Within r²SCAN, ordered Sn0.25Si0.75O2 [C2/m] is found to have an electron effective mass of 0.39 electron masses.